compound  case  theory  remark  vertical photoionization energy (hole release from charge -1) [eV]
m-hafnium(IV) oxide  W–vacancy complex (W_Hf–V_Hf), μ_tot(q = -1) = 1 μB, μ_tot(q = -2) = 0 μB  r²SCAN  one charge is never the lowest (negative U); the host also self-traps holes; such energies were too low in their lab check  2.16